{"formula": "TaW2C3", "sg": "Pm", "xc": "PET-OMat-S (machine-learned potential)", "volume [Å³/atom]": 10.9}